{"formula": "amorphous HfO2 with 6.7×10¹⁴ OH/cm²", "case": "reaction O-H* + Ru(acac)3 → O-Ru(acac)2* + Hacac (Ru(acac)3 = tris(acetylacetonato)ruthenium), surface cell area 2.39 nm²", "xc": "rev-vdW-DF2//r²SCAN+rVV10", "remark": "not checked against measurements; one patch of a glass that a learned potential made", "ΔE_rxn (separated reactants → adsorbed products) [eV]": -0.57, "reaction energy including product desorption, relative to the separated reactants [eV]": -0.30, "product desorption energy [eV]": 0.27}